Computed values

1. amorphous Al2O3 surface with an OH density of 7.2 nm⁻², reaction O-H* + SiH3Cl → O-SiH2Cl* + H2, lateral cell area: 1.11 nm²: HSE06-D3(BJ)//r²SCAN+rVV10 (remark: r2SCAN+rVV10 missed its lab check on barriers; a higher saddle may lie on the way; includes a surface proton's move; one patch of a glass that a learned potential made; other bonds change too; the slab has a lower form) ΔE‡ (from the adsorbed state) 1.24 eV
2. Si(111), with one H on each top Si atom, etch step (*Si)3SiH + HCl(g) → (*Si)3SiCl + H2(g) (HCl replacing H), 1.15 nm² cell: ωB97M-V//r²SCAN+rVV10 (remark: r2SCAN+rVV10 missed its lab check on barriers) ΔE‡ relative to the adsorbed state 1.52 eV, transition-state energy vs. reactants at infinite separation 1.40 eV, reverse barrier from the adsorbed products 2.28 eV, overall activation energy with desorption included, taken as the largest climb from any state to a later one 1.52 eV
3. amorphous SiO2 with 4.1 OH per nm², etch step (*O)2SiF2 + HF(g) + NH3(g) → (*O)SiF3 + *OH + NH3(g) (HF breaking the Si-O back bond, with NH3 as the proton's relay; once the site has reacted with 1 HF), at a site where one Si atom starts bonded to F at 1.57, F at 1.58, O at 1.59, O at 1.61 Å, 1.45 nm² cell: r²SCAN+rVV10 (remark: this method missed its lab check on barriers; a higher saddle may lie on the way; one patch of a glass that a learned potential made; one site of one small amorphous model; the surface is metastable, as it has a lower form) ΔE‡ relative to the adsorbed state 0.59 eV, transition-state energy vs. reactants at infinite separation -1.26 eV, reverse activation energy from an intermediate 0.52 eV, overall activation energy with desorption included, taken as the largest climb from any state to a later one 1.18 eV
4. amorphous Si3N4 with 4.3 NH2 and 4.3 NH per nm², reaction iPrOH → OiPr* + H* (by O-H scission, opening one of the surface's Si-N bonds; iPrOH = isopropanol), 1.16 nm² cell: HSE06-D3(BJ)//r²SCAN+rVV10 (remark: r2SCAN+rVV10 missed its lab check on barriers; its edge-sharing tetrahedra may be unusually reactive; one patch of a glass that a learned potential made; the slab has a lower form) ΔE‡ (from the adsorbed state) 1.40 eV, ETS − E(separated reactants) 0.48 eV
5. otherwise clean Si(001)-(2×1) with a Ge top layer, reaction PH* → P* + H* (decomposition of an adsorbed fragment; the group's H moves to a surface Ge atom that is bonded to its site) bridging neighbouring atoms of two dimers in one row (Ge and Ge), 2.36 nm² slab cell: r²SCAN+rVV10 (remark: this method missed its lab check on barriers; other bonds change too; the path was followed in a higher electronic state; the surface rearranged as it relaxed) forward barrier from the beginning of the reaction path 1.24 eV, reverse barrier height Eb,rev 0.75 eV
6. clean TiN (100) facet, reaction W(CO)6 → W(CO)5* + CO* at a full inhibitor layer of butanethiol (bound by BuSH → C4H9S* + ½ H2; 5.6 per nm²), less one molecule per cell,, lateral cell area: 1.78 nm²: optB88-vdW//r²SCAN+rVV10 (remark: not checked against measurements; a structure isn't fully relaxed; an unconfirmed saddle; the reference layer relaxed to a lower form) ΔE‡ (from the adsorbed state) 2.91 eV
7. H-covered 4H-SiC(0001) with bilayer steps, apart from the reacting sites, reaction SiH2Cl2(g) → SiHCl2* + H* (dissociative adsorption; SiHCl2 goes to the C atom and H to the Si atom) at an atom of a step's edge and the lower terrace's nearest (bare C and bare Si), 2.62 nm² slab cell: RPBE//r²SCAN+rVV10 (remark: r2SCAN+rVV10 missed its lab check on barriers; a barrierless path may exist; a lower path may exist) transition-state energy relative to the adsorbed state 0.16 eV, saddle-point energy relative to the separated reactants 0.48 eV, reverse barrier height Eb,rev 2.64 eV, effective energy barrier (largest climb from any state to any later state on the path) 0.48 eV
8. amorphous InGaZnO4 with 6.9 OH per nm², reaction O-SnBr3* + H2O → O-SnBr2(OH)* + HBr (co-reactant's ligand exchange; following O-H* + SnBr4 → O-SnBr3* + HBr; the grafted Sn is bonded to two O of the surface), 1.16 nm² cell: ωB97M-V//r²SCAN+rVV10 (remark: r2SCAN+rVV10 missed its lab check on barriers; a lower path may exist; one patch of a glass that a learned potential made; the barrier may be largely the molecule's release from another site; the saddle may be that of another motion) transition-state energy relative to the adsorbed state 1.65 eV, saddle-point energy relative to the separated reactants 0.64 eV, reverse activation energy from an intermediate 0.28 eV, overall reaction barrier, maximum energy rise from any state to a subsequent state, including product desorption 2.04 eV
9. pristine monoclinic HfO2(001), etch step F2(g) → F (on 1 Hf and 1 O) + F (on 2 Hf) (F2 breaking its F-F bond), lateral cell area of 1.06 nm²: r²SCAN+rVV10 (remark: not checked against measurements; no saddle was found; the surface is metastable, as it has a lower form) barrier height measured from the initial state of the reaction path 0.00 eV